DFT results

We ran HSE06 on a bromine-on-oxygen substitution ($\mathrm{Br_{O}}$) in monoclinic HfO$_2$ (P2$_1$/c, No. 14) (charge 0, spin 1/2, on the O site with 3 Hf at a mean 2.08 Å, about C1 symmetry, nucleus: Br with 3 Hf at 2.49 to 2.68 Å and 4 O at 2.60 to 2.84 Å, part of the defect, 2.49 Å from the atom with the most spin) (remark: the isotropic part lacks core polarization) and found that its principal ⁷⁹Br hyperfine value (smallest in size) is -14.9 MHz, its principal ⁷⁹Br hyperfine value (middle in size) is -17.1 MHz and its principal ⁷⁹Br hyperfine value (largest in size) is -24.7 MHz.